Computed values

1. gas-phase protonolysis TS for IrF6 + PH3 → Ir(PH2)F5 + HF, quartet path, step 2 of 2: ωB97X-D3(BJ) length of the Ir–F bond that is cleaved in the reaction 2.39 angstrom, MBO(Ir–F) for the bond broken during the reaction 0.22, length of the H–P bond that is cleaved in the reaction 3.78 angstrom, MBO(H–P) for the bond broken during the reaction 0.00, Ir-P bond distance (bond that forms during the reaction) 3.27 angstrom, iridium-phosphorus bond order from Mayer analysis for the bond that the reaction forms 0.20
2. gas-phase ligand-exchange reaction IrH2F4 + BH3 → IrH3F3 + BH2F: ωB97X-D3(BJ) (remark: a species has a lower, rearranged form) Ir–F interatomic distance for the bond that reacts in the first reactant 1.89 angstrom, BO_Mayer(Ir–F) of the reacting bond in reactant 1 0.82, q_Hirshfeld(Ir) in the first reactant 0.66 e